- SrMn₃O₆ (space group No. 162): r2SCAN meta-GGA E_f -2.25 eV atom⁻¹
- Na₄CdS₃ (space group No. 44): HSE06 hybrid DFT E_f -1.07 eV atom⁻¹